According to DFT-r2SCAN, Cr4GaAgS8 in #216 has a ρ of 4.14 g cm⁻³, an energy relative to competing phases of -29 meV atom⁻¹ and a cohesive energy of 4.05 eV atom⁻¹.

At the DFT-HSE06 level, Sc2GeS in R-3m shows a ρ of 4.15 g cm⁻³ and an energy relative to competing phases of 31 meV atom⁻¹.